{"formula": "monoclinic BiYO₄", "sg": "C2/c, #15", "xc": "MACE-MPA-0+D3(BJ) (machine-learned potential)", "mean atomic volume [Å³/atom]": 13.5}